r²SCAN+rVV10 with HSE06 band edges run on BiAlO3(11-20) [R3c] with a NdAlO3(10-14) [R-3c] overlayer (remark: 4f levels left out) finished: valence offset (film less substrate) = -0.350 eV, conduction offset (film less substrate) = 1.65 eV
r²SCAN+rVV10 with HSE06 band edges run on Ti2AlN(0001) [P63/mmc] on top of AlN(10-10) [P63mc] (remark: this method failed a lab check: a barrier's change between two metals on one substrate) finished: electron barrier = 2.59 eV, hole barrier = 3.05 eV
r²SCAN+rVV10 with HSE06 band edges run on R-3m Ca2AsI(0001) on F-43m BeS(110) finished: valence offset (film less substrate) = 1.30 eV, conduction offset (film less substrate) = -0.677 eV
r²SCAN+rVV10 run on ZnTe(110) [F-43m]/Na2Te(110) [Fm-3m] stack finished: work of separation = 0.328 J/m², shortest distance across = 2.71 Å, interface dipole = 1.14 eV
HSE06 run on delta3-molybdenum mononitride finished: density = 9.29 g/cm³, energy above competing phases = 29 meV/atom; vs measured: MoN (hexagonal): density = 9.18 g/cm³ (theoretical density)
r2SCAN run on Al2Zn2O5/GaN interface (remark: a learned potential made the glass) finished: insulator density = 3.77 g/cm³, insulator's optical permittivity = 2.98
r²SCAN+rVV10 with HSE06 band edges run on AlN(10-10) [P63mc] with a ZnF2(110) [P42/mnm] overlayer finished: valence offset (film less substrate) = -2.26 eV, conduction offset (film less substrate) = -1.75 eV
r²SCAN+rVV10 with HSE06 band edges run on monolayer MoSSe (Se side down) supported on Sc(0001) (remark: the sheet didn't stay whole; this method failed a lab check: a barrier's change between two contacts, against spectra) finished: electron barrier = 0.663 eV, hole barrier = 1.28 eV
r²SCAN+rVV10 run on Nd2PtSi3 (No. 69), partner: Mg(0001), face: (0 0 1) finished: work of adhesion to Mg(0001) by r2SCAN+rVV10 = 2.15 J/m²
r²SCAN+rVV10 with HSE06 band edges run on F-43m ZnSe(111)A on R3m InSe(0001) finished: valence offset (film less substrate) = 0.649 eV, conduction offset (film less substrate) = 1.87 eV
r2SCAN run on ScTi3V4W4B8C4 (Pmm2) finished: work of adhesion to MgO(001) by r2SCAN = 2.15 J/m²
r²SCAN+rVV10 with HSE06 band edges run on Pna21 MgGeN2(010) on Pmc21 AlGaN2(100) [wurtzite (11-20)] finished: valence offset (film less substrate) = -0.248 eV, conduction offset (film less substrate) = -0.471 eV
r²SCAN+rVV10 run on Im-3m V(100) on Pm-3m LaPd3(100) finished: work of separation = 5.24 J/m², shortest distance across = 2.62 Å, contact potential = -1.00 eV
r²SCAN+rVV10 run on AuI(001) [P42/ncm]/MgB4(001) [Pnma] stack finished: work of separation = 0.718 J/m², shortest distance across = 2.33 Å, interface dipole = 0.807 eV
r²SCAN+rVV10 with HSE06 band edges run on F-43m AlP(110) on Ia-3 Dy2O3(110) (remark: 4f levels left out) finished: valence offset (film less substrate) = 2.96 eV, conduction offset (film less substrate) = -0.272 eV
r²SCAN+rVV10 run on AlP(110) [F-43m]/RbNdO2(10-14) [R-3m] stack finished: work of separation = 0.995 J/m², shortest distance across = 1.78 Å, interface dipole = 3.49 eV
r2SCAN run on Zr3ReOsSi2 (No. 109), (001) face finished: surface energy = 1.76 J/m2
r2SCAN run on Ti4Mn3Fe5 (No. 187) finished: bulk modulus = 115 GPa
r2SCAN run on h-heptachromium tricarbide (No. 186) finished: bulk modulus = 215 GPa
r²SCAN+rVV10 with HSE06 band edges run on Bi12GeO20(110) [I23] with a BaTiF6(01-12) [R-3m] overlayer finished: valence offset (film less substrate) = -3.57 eV, conduction offset (film less substrate) = -0.307 eV
r²SCAN+rVV10 with HSE06 band edges run on SiO2(100) [P43212] with a BaF2(111) [Fm-3m] overlayer finished: valence offset (film less substrate) = -0.606 eV, conduction offset (film less substrate) = 0.638 eV
r²SCAN with HSE06 band edges run on IrGe/Si(110) Schottky contact finished: electron barrier = 0.628 eV, hole barrier = 0.491 eV
r²SCAN+rVV10 run on TaS2(0001) [P63/mmc]/MgAu(111) [Pm-3m] stack finished: work of separation = 1.55 J/m², shortest distance across = 2.35 Å, contact potential = 2.61 eV
r²SCAN+rVV10 run on Sn(100) on Al2O3(100) (β-gallia structure) finished: spacing = 3.35 Å